Calculated properties

| compound | space group | system | method | remark | result |
|---|---|---|---|---|---|
| the aqueous equilibrium [Ce(H2O)9]⁴⁺ + C2H3O2⁻ ⇌ [Ce(C2H4O2)(OH)(H2O)7]³⁺ + H2O | - | ligand, in any protonation state: acetate | ωB97M-V/SMD//B3LYP-D4 with 12 explicit outer waters | this method missed its lab check; the method's mean absolute error on like measurements is 1.8 log units | log10 of the binding constant at 25 °C 4.7; standard Gibbs energy of reaction at 25 °C -26.7 kJ/mol |
| surface reaction Mo(OH)Cl2(ads) → MoCl2(ads) + OH(ads) on Mo/N-terminated β-Mo2N(001) | - | - | harmonic transition-state theory on RPBE//rev-vdW-DF2 | - | log10 of the forward rate constant in s⁻¹ (200 °C) 7.4; log10 of the forward rate constant in s⁻¹ (300 °C) 8.4; log10 of the forward rate constant in s⁻¹ (400 °C) 9.1; log10 of the backward rate constant in s⁻¹ (300 °C, per site at unit coverages) 10.2 |
| β-trisilicon tetranitride | P63/m | boron on the silicon site complexed with a hydrogen interstitial defect, charge -1, spin 1/2, about C1 symmetry, nucleus: Si with 4 N at 1.73 to 1.76 Å, 2.57 Å from the atom with the most spin | DFT-HSE06 | this charge is never the stable one | net spin on the atom (in its Voronoi cell) -0.003 electrons; net p spin on the atom (in its PAW sphere) -0.002 electrons; net d spin on the atom (in its PAW sphere) -0.001 electrons |
| gaseous Ti(tBu)Cl3 | - | name: (tert-butyl)trichlorotitanium | ωB97X-D3(BJ) | - | Hirshfeld charge on the Ti atom 0.41 e; Hirshfeld charge on the tert-butyl ligand 0.05 e; Hirshfeld charge on each Cl atom -0.15 e |
| dissociative ionization of gaseous IrS by electron impact to give Ir + S⁺ + 2 e⁻ | - | - | PBE0-D3(BJ)//ωB97X-D3(BJ) | not checked against measurements; includes a large, rough spin-orbit shift | thermochemical threshold energy at 0 K 14.61 eV |
| Mg2Ir5GaB2 | P4/mbm | r2SCAN structure | r2SCAN with spin–orbit coupling + Boltzmann transport with a constant relaxation time | the same calculation in r2SCAN missed its lab check on Hall coefficients for a constant mean free path | ordinary weak-field Hall coefficient at 295 K (negative if electron-like) (field along a) 2.67 ×10⁻¹⁰ m³/C; ordinary weak-field Hall coefficient at 295 K (negative if electron-like) (field along c) 8.98 ×10⁻¹⁰ m³/C; ordinary weak-field Hall coefficient at 295 K (negative if electron-like) (averaged over directions) 4.77 ×10⁻¹⁰ m³/C |
| pristine Ru(0001) | - | reaction [C2H5O]* + Hf(MeCp)2Me(OMe) → Me* + [C2H5O]Hf(MeCp)2(OMe) (Hf(MeCp)2Me(OMe) = methoxo(methyl)bis(methylcyclopentadienyl)hafnium) at a full inhibitor layer of ethanol (bound by EtOH → C2H5O* + ½ H2; 5.7 per nm²), 10 Pa gas pressure, 1.57 nm² cell | transition-state theory on optB88-vdW//r2SCAN+rVV10 | not checked against measurements; an unconfirmed saddle; with estimated vibrations | log10 of the rate constant of the reaction from the adsorbed state in s⁻¹ (250 °C) -8.8 |
| amorphous gallium-zinc oxide (1:1 Ga:Zn) | - | O atom (bonded to 2 Ga and 2 Zn; 2.43 Å from the defect) at interstitial H (charge -1; as a hydroxyl; nearest metals Ga at 2.4 Å, Zn at 2.4 Å, Zn at 2.7 Å, Zn at 3.1 Å and Zn at 3.2 Å) | DFT-r2SCAN | such values missed their lab check; a learned potential made the glass; metals trap two of the electrons, and in HSE06 such forms are almost never as stable as charge +1; includes a lasting rearrangement of the glass | quadrupole coupling C_Q of ¹⁷O 1.73 MHz; field-gradient asymmetry η 0.78 |